Crystal; Symmetry; Case; Functional; Remark; Result
CuGa2; No. 225; -; r2SCAN+rVV10; -; net magnetization 0.00 μ_B/atom
MgCdS2; No. 160; -; r2SCAN with the gap of HSE06, with independent particles; -; "highest principal refractive index n_max (λ → ∞) 2.41; WDD single-effective-oscillator energy E_o 6.2 eV"
Li2O2; P-62m; -; r2SCAN; -; "shear modulus 47 GPa; Young's modulus E 119 GPa"
BaLaCu2O6; No. 225; -; r2SCAN; -; "smallest principal plasma frequency ħω_p 4.47 eV; ω_p,mid/ω_p,max (principal values) 1; fraction of incident solar radiation absorbed by a flat surface 38 %; visible light transmission (VLT) at 10 nm film thickness 49 %; plasmonic figure of merit −ε′/ε″ at 633 nm 0.57; reflectivity at 633 nm 56 %"
Ga3AlN4; Pm; -; Boltzmann equation in r2SCAN; -; "Wigner coherence term as a fraction of the total lattice thermal conductivity at 300 K (r2SCAN, Boltzmann transport) 0.00 %; max/min LTC anisotropy at 300 K (DFT-r2SCAN + BTE) 1.30; κ_lat along the lowest-conductivity axis (T = 300 K, BTE, r²SCAN) 126.38 W/(m·K); average relative linewidth ⟨Γ/ω⟩ at 300 K from the r2SCAN phonon Boltzmann equation 0.30 %; isotropic average of the lattice thermal conductivity tensor at 300 K (Boltzmann transport, r2SCAN meta-GGA) 141.24 W/(m·K); average lattice thermal conductivity at 300 K for a grain size of 20 nm (r2SCAN) 13.1 W/(m·K)"
Rh3Zn2Si; No. 164; spin-orbit: if heavy; r2SCAN; -; "phonon-limited resistivity at 300 K along the most conductive direction (r2SCAN, with any spin-orbit correction) 4.48 μΩ·cm; resistivity anisotropy ρ_max/ρ_min (r2SCAN, with any spin-orbit correction) 2.45; ρ_ph(77 K) from Ziman's resistivity formula 0.82 μΩ·cm; phonon-limited TCR at 300 K (r2SCAN, including any SOC correction) 0.370 % per K; Drude relaxation time at 300 K (r2SCAN, with any spin-orbit correction) 41.6 fs; plasma energy ħω_p calculated with r2SCAN, including any SOC shift 4.59 eV"
ZnPt4S5; No. 119; (107) surface plane; r2SCAN; may be polar; E_surf 0.96 J/m^2
Ba2Sr3P3H; No. 12; -; r2SCAN; -; calculated min. direct gap 1.53 eV